Calculated properties

crystal; case; theory; remark; thermochemical threshold at 0 K [eV]
gas-phase dissociative electron attachment e⁻ + iPr-amd → CH3CNCH(CH3)2⁻ + NiPr; parent molecule: the neutral radical of the N,N'-diisopropylacetamidinato ligand; ωB97M-V//ωB97X-D3(BJ); not checked against measurements; 2.80
As⁺ + H⁻ ion-pair channel in gas-phase electron–AsH collisions; -; ωB97M-V//ωB97X-D3(BJ); "not checked against measurements; an atom's spin-orbit lowering may be too small"; 11.63
the gas-phase dissociative electron attachment e⁻ + GeCl2(OH2) → GeCl(OH2) + Cl⁻; -; B2GP-PLYP-D3(BJ)//ωB97X-D3(BJ); not checked against measurements; 0.64
dissociative attachment process e + SnH2(PH3) → H⁻ + SnH(PH3) in the gas phase; -; r2SCAN-D4//ωB97X-D3(BJ); not checked against measurements; 1.90
gas-phase dissociative electron attachment e⁻ + nOctSH → CH3CH2CH2CH2CH2CH2CH2CH2 + SH⁻; parent molecule: 1-octanethiol; CCSD(T)//ωB97X-D3(BJ); not checked against measurements; 0.89
the gas-phase dissociative electron attachment e⁻ + AlHFCl → AlHCl⁻ + F; -; r2SCAN-D4//ωB97X-D3(BJ); not checked against measurements; 5.19
dissociative electron attachment to gas-phase CH2ClI yielding CH2I⁻ + Cl; -; ωB97M-V//ωB97X-D3(BJ); not checked against measurements; 2.27
the gas-phase dissociative ionization e⁻ + GaH(OiPr) → Ga(OiPr) + H⁺ + 2 e⁻; -; ωB97M-V//ωB97X-D3(BJ); not checked against measurements; 14.44
the gas-phase dissociative ionization e⁻ + GaF3(thf) → GaF2(thf) + F⁺ + 2 e⁻; thf: tetrahydrofuran; r2SCAN-D4//ωB97X-D3(BJ); not checked against measurements; 23.03
gas-phase ion-pair formation e⁻ + InCl3(thf) → InCl2(thf)⁺ + Cl⁻ + e⁻; thf: tetrahydrofuran; B2GP-PLYP-D3(BJ)//ωB97X-D3(BJ); not checked against measurements; 7.15
the gas-phase dissociative ionization e⁻ + SiEtCl2 → SiCl2⁺ + C2H5 + 2 e⁻; -; CCSD(T)//ωB97X-D3(BJ); not checked against measurements; 11.50
electron-impact fragmentation of CClBrI2 gas into the cation CClI2⁺ and the atomic anion Br⁻; -; ωB97M-V//ωB97X-D3(BJ); not checked against measurements; 6.57
gas-phase dissociative electron attachment e⁻ + GeMe4 → GeMe3 + CH3⁻; -; PBE0-D3(BJ)//ωB97X-D3(BJ); not checked against measurements; 3.42
gas-phase ion-pair formation e⁻ + GaMe(OSiMe3) → GaMe⁺ + OSiMe3⁻ + e⁻; -; r2SCAN-D4//ωB97X-D3(BJ); not checked against measurements; 8.10
gas-phase ion-pair formation e⁻ + InH3(PMe3) → InH2(PMe3)⁺ + H⁻ + e⁻; -; B2GP-PLYP-D3(BJ)//ωB97X-D3(BJ); not checked against measurements; 7.72
the gas-phase dissociative ionization e⁻ + Ta(O)Me → TaO⁺ + CH3 + 2 e⁻; -; ωB97M-V//ωB97X-D3(BJ); "not checked against measurements; spin-contaminated"; 10.68